First-principles data

| crystal | system | functional | remark | log10 of the uptake rate ratio of Pt(111) to SiO2 at 150 °C | log10 of the uptake rate ratio of Pt(111) to SiO2 at 250 °C |
|---|---|---|---|---|---|
| clean Pt(111) vs. amorphous SiO2 with 4.1 OH/nm² | initial uptake of HfCl4 after the inhibitor bis(dimethylamino)dimethylsilane (100 Pa; a layer with a one-molecule gap in each cell wherever it stays), p_precursor = 10 Pa | transition-state theory on optB88-vdW//r2SCAN+rVV10 (no better than guessing on published processes) | r2SCAN+rVV10 missed its lab check on sticking probabilities; first steps on ideal surfaces, not a film's selectivity; one patch of a glass that a learned potential made; the slab has a lower form; this approach missed its lab check on selectivity; uptake on Pt(111) may be too high; uptake on SiO2 may be too high | 0.1 | 0.5 |